Calculated properties

crystal; symmetry; theory; remark; maximum polar LO phonon wavenumber [1/cm]
Ni(VO)₂(PO₄)₂·4H₂O; I4/m; r2SCAN+U and HSE06; -; 3604
V₄CrCuO₁₂; C2; r2SCAN+U and HSE06; -; 977
HgCs₂Se₂; Pbam; r2SCAN and r2SCAN+rVV10; -; 272
GaYTeO₆; P3̄1c; r2SCAN meta-GGA; -; 752
CeH₂CP₂O₆; C2/m; r2SCAN+U; -; 3081
Al₂CaBa₂P₄; C2/m; r2SCAN and r2SCAN+rVV10; -; 470
Au7P10I; P-31m; r2SCAN meta-GGA; -; 502
Mo₂WTe₄Se₂; P3m1; r2SCAN and r2SCAN+rVV10; -; 296
NbVF6; P-1; r2SCAN+U and HSE06; -; 652
MgBaP₂O₇; P2₁/c; r2SCAN meta-GGA; -; 1226
CsSeCN; Pnma; r2SCAN and r2SCAN+rVV10; -; 2106
BaAg2SnSe2S2; C2; r2SCAN and r2SCAN+rVV10; -; 365
ThCN; C2/m; r2SCAN meta-GGA; -; 613
CdC10N2H8I2; Cmmm; r2SCAN and r2SCAN+rVV10; has imaginary modes; 3205
Na2TiF6; P321; r2SCAN meta-GGA; -; 679
SnS2; R-3m; r2SCAN and r2SCAN+rVV10; -; 361